Computed values

| Compound | Space group | Case | Method | Result |
|---|---|---|---|---|
| PbZnF₆ | R3̄ | conduction electrons | HSE06 + spin-orbit coupling | Seebeck coefficient at 300 K (doping 1e+18 per cm³) -437 μV/K; Seebeck coefficient at 300 K (doping 1e+19 per cm³) -244 μV/K; Seebeck coefficient at 300 K (doping 1e+20 per cm³) -86 μV/K; Seebeck coefficient at 300 K (doping 1e+21 per cm³) -21 μV/K |
| Mg2Al3CrS8 | R-3m | - | DFT-r2SCAN | rms displacement at 298 K (S, c) 0.083 Å; rms displacement at 298 K (S, perpendicular to c) 0.082 Å |
| RhAsS | Pca21 | - | HSE06 + spin-orbit coupling | undoped carriers of each sign (900 K) 3.3e+15 per cm³ |
| SnV2(PO4)3 | C2 | - | DFT-HSE06 | electronic permittivity 3.57; refractive index 1.89; birefringence 0.072; reflectance below the gap 0.095; electronic polarisability 26.0 Å³ per formula unit |